[a collision-limit estimate on ωB97M(2)//PBE0-D3(BJ)] the gas-phase reaction [WOF4]2 → 2 WOF4 (remark: not checked against measurements): upper bound on log10(k∞/s⁻¹) at 200 °C = 10.6, upper bound on log10(k∞/s⁻¹) at 300 °C = 12.0, upper bound on log10(k∞/s⁻¹) at 400 °C = 12.9
[a collision-limit estimate on CCSD(T)//PBE0-D3(BJ)] gas-phase reaction TiCl4(SMe2) → TiCl4 + Me2S (remark: not checked against measurements; at the collision or kT/h limit): upper bound on log10(k∞/s⁻¹) at 300 °C = 13.1
[a collision-limit estimate on r²SCAN-D4//PBE0-D3(BJ)] gas-phase reaction Cu(hfac)2(NH3) → Cu(hfac)2 + NH3, hfac: hexafluoroacetylacetonato (remark: not checked against measurements): upper bound on log10(k∞/s⁻¹) at 200 °C = 10.1, upper bound on log10(k∞/s⁻¹) at 300 °C = 11.1, upper bound on log10(k∞/s⁻¹) at 400 °C = 11.9
[a collision-limit estimate on CCSD(T)//PBE0-D3(BJ)] gas-phase reaction [GaFCl2]2 → 2 GaFCl2 (remark: not checked against measurements): upper bound on log10(k∞/s⁻¹) at 200 °C = 1.7, upper bound on log10(k∞/s⁻¹) at 300 °C = 4.8, upper bound on log10(k∞/s⁻¹) at 400 °C = 7.0